## FePd4Ni7 in P2/m
EAM (force field) results
G$_{Hill}$: 48.57 GPa
Hill-averaged Young's modulus: 131.4 GPa
highest phonon frequency at q = 0 for the cell used in the calculation: 268.0 cm^-1
E$_{mix}$ (ref. Fe$_5$Ni$_7$ and Pd$_5$Ni$_7$, both Cmmm): -7.822 meV/atom
ν$_H$: 0.353
longitudinal wave speed c$_L$ in a polycrystal: 4.651 km s⁻¹

## monoclinic BiSe$_2$ (bismuth diselenide) in C2/m, isolated sheet, 3 layers
LDA results
theoretical lowest direct bandgap: 0.839 eV

## Nb2Mn3Ge in P63/mmc, Ta substituting for Nb, 1 in 12
r2SCAN results
substitution energy: -0.1 eV

## MgZn2In2O6 in Cm
PBEsol results
unit-cell edge length a: 5.926 Å
lattice constant b: 3.422 Å
unit-cell parameter c: 13.95 Å
ρ: 5.702 g/cm³
mean NN distance: 2.006 Å
average bond length from In to its 5 closest atoms: 2.142 Å

## rhombohedral Zr$_2$Pt$_2$SnSi in R3m
PBEsol results
C$_{44}$: 62.77 GPa
ν$_H$: 0.311
longitudinal wave speed c$_L$ in a polycrystal: 4.969 km s⁻¹
S-wave velocity of the polycrystalline material: 2.603 km s⁻¹
Debye temperature Θ$_D$ from the average sound velocity: 319.6 K

## orthorhombic KNa$_2$P in Pmmn, neutral interstitial F atom, 32-atom cell
r2SCAN+rVV10 results
net spin magnetization integrated over the cell: 1 Bohr magnetons
largest atomic spin magnetic moment: 0.134 Bohr magnetons

## hexagonal ScPt$_2$Zn in P6$_3$/mmc
MS-B86bl results
N(E) within ~0.2 eV of E$_F$: 0.393 states/eV per atom

## monoclinic Li$_2$TaO$_3$ in C2/m
SevenNet-0 (machine-learned potential) results
remark: without LO-TO splitting
highest phonon wavenumber at q = 0 (without LO–TO splitting): 680 cm^-1

## monoclinic NbMoGe$_4$ in C2/m, (100) facet, 12.5 Å film
HSE06 results
theoretical bandgap: 0.0 eV

## Sc3AgIn2 in P-3m1, (10-10) surface, 4.3 Å film
HSEsol results
theoretical bandgap: 0.0 eV

## NaTl2AlF6 in Fm-3m, (110) surface, 5.9 Å film
LDA results
remark: doubtful: it includes the strain energy of another functional's geometry
surface formation energy: 0.5 J m⁻²

## Ag3GaAl2 in Pmmn, (010) surface, 4.4 Å film
PET-OMAD-S (machine-learned potential) results
surface formation energy: 1.2 J m⁻²

## orthorhombic ZrSSe in Pmn2$_1$, isolated sheet, 5 layers
r2SCAN+D3(BJ)-ATM results
cleavage energy E$_{cl}$: 0.3 J m⁻²

## tetragonal CaZrCu$_2$ in P4/mmm, Sc substituting for Zr, 1 in 8
SevenNet-l3i5 (machine-learned potential) results
substitution energy: -0.5 eV

## monoclinic CsTi$_5$Se$_8$ in C2/m, As substituting for Se (site 3 of 4), 1 in 16
HSE06 results
remark: doubtful: it includes the strain energy of another functional's geometry
substitution energy: 1.2 eV

## monoclinic NbCrTe$_5$ in P2$_1$/m, (010) facet, 9.6 Å film
PBEsol results
work function Φ: 4.9 eV

## Li2CdGeO4 in Pmn21, Hg substituting for Cd, 1 in 4
optPBE-vdW results
median ħω of optical transitions: 8.059 eV

## rhombohedral Ti$_7$NbN$_8$ in R$\bar{3}$m, H substituting for N (site 2 of 4), 12.5% H
r2SCAN results
N(E) within ~0.4 eV of E$_F$: 0.382 states/eV per atom

## hexagonal MgHf$_4$InN$_2$ in P$\bar{6}$m2, (11$\bar{2}$0) facet, 4.8 Å film
PBEsol results
work function Φ: 3.6 eV

## rhombohedral CsNa$_2$YBr$_6$ in R3, neutral Br-on-Na antisite defect (site 2 of 2), 30-atom cell
HSE06 results
theoretical largest spacing between adjacent energy levels near the Fermi level: 2.794 eV
theoretical energy of the lowest unoccupied state relative to the highest occupied state: 2.794 eV

## hexagonal Y$_3$Rh$_2$AuIn$_3$ in P$\bar{6}$2m
WC results
remark: doubtful: it includes the strain energy of another functional's geometry
formation energy per atom: -0.8 eV/atom

## CaCoGa4 in P21/m, Ir substituting for Co, 1 in 4
GAM results
N(E) within ~0.4 eV of E$_F$: 0.500 states/eV per atom

## orthorhombic tungstic oxide in Pbcn, Fe substituting for W, 1 in 8
PBEsol results
remark: doubtful
substitution energy: 7.4 eV

## chalcopyrite MgSnSb$_2$, (110) facet, 9.2 Å film
PBEsol results
VBM depth below vacuum: 4.8 eV